DFT results

Compound; Symmetry; System; lab value; Functional; Remark; Result
K; Im-3m; -; a = 5.247 Å (bcc); DFT (PBE); doubtful; "mean NN distance 4.539 Å; unit cell dimension a 5.241 Å; mean distance d_avg of the 8 nearest atoms from the K site 4.539 Å"
W2MoGe3Si3; Cm; +1.5% biaxial strain in the (001) plane, other dimensions held; -; DFT (PBE); -; "mean NN distance 2.640 Å; shortest Si nearest-neighbour distance 2.599 Å; maximum first-shell Si–neighbour separation r_max 2.803 Å"
6H-TiBaO3; -; uniaxially strained by +2% along [0001], zero transverse strain; -; DFT (PBE); -; "mean NN distance 2.171 Å; shortest O nearest-neighbour distance 1.984 Å; maximum first-shell O–neighbour separation r_max 2.016 Å"
NbWO4; No. 47; with the lattice vectors of WIrO4; -; DFT (PBE); -; "mean NN distance 1.973 Å; mean distance d_avg of the 6 nearest atoms from the Nb site 2.028 Å"
Mo2TiSi6; No. 21; strained +1.5% in shear between [010] and [001]; -; DFT (PBEsol); -; "mean NN distance 2.513 Å; shortest Mo nearest-neighbour distance 2.543 Å; maximum first-shell Mo–neighbour separation r_max 2.720 Å"
Hf3VSSe7; -; sheet; -; DFT (PBEsol); -; "mean NN distance 2.561 Å; thickness excluding van der Waals radii 3.246 Å; unit cell dimension a 3.602 Å; b-axis length 12.45 Å; mean distance d_avg of the 6 nearest atoms from the V site 2.512 Å"
ZnCdTe2; No. 160; strained +3.6% in shear between [1-100] and [0001]; -; DFT (PBEsol); -; "mean NN distance 2.677 Å; shortest Te nearest-neighbour distance 2.630 Å; maximum first-shell Te–neighbour separation r_max 2.801 Å"
NbSSe; No. 187; uniaxially strained by +3% along [0001], zero transverse strain; -; PBE+D3(BJ); -; "mean NN distance 2.522 Å; shortest Nb nearest-neighbour distance 2.464 Å; maximum first-shell Nb–neighbour separation r_max 2.602 Å"
Hf2Si4C5; No. 166; with the lattice vectors of Ta2Si4C5; -; rVV10; -; "mean NN distance 1.985 Å; mean distance d_avg of the 3 nearest atoms from the Hf site 2.215 Å"
Pt3Ag; Pm-3m; on the lattice of Pt3Sn; -; DFT (r2SCAN); -; "mean NN distance 2.849 Å; mean distance d_avg of the 12 nearest atoms from the Ag site 2.849 Å"
Ti4CN3; No. 221; uniaxially strained by +1% along [110], zero transverse strain; -; DFT (PBEsol); -; "mean NN distance 2.112 Å; shortest C nearest-neighbour distance 2.112 Å; maximum first-shell C–neighbour separation r_max 2.123 Å"
CuInClBr; Amm2; -; -; rev-vdW-DF2; -; "mean NN distance 2.575 Å; unit cell dimension a 3.640 Å; b-axis length 3.726 Å; mean distance d_avg of the 5 nearest atoms from the Cu site 2.594 Å"
PdMnLa; No. 74; with the lattice vectors of LaMnCo; -; DFT (PBE); -; "mean NN distance 2.736 Å; mean distance d_avg of the 12 nearest atoms from the Pd site 2.873 Å"
Sc4YN5; No. 12; +2% (001) biaxial strain, out-of-plane dimension fixed; -; DFT (r2SCAN); -; "mean NN distance 2.252 Å; shortest N nearest-neighbour distance 2.199 Å; maximum first-shell N–neighbour separation r_max 2.397 Å"
hexagonal BN; -; uniaxially strained by +2% along [11-20], zero transverse strain; -; rev-vdW-DF2; -; "mean NN distance 1.456 Å; shortest B nearest-neighbour distance 1.456 Å; maximum first-shell B–neighbour separation r_max 1.470 Å"
GaIn3As4; No. 160; with the lattice vectors of In3GaSb4; -; DFT (r2SCAN); -; "mean NN distance 2.757 Å; mean distance d_avg of the 4 nearest atoms from the As site 2.797 Å"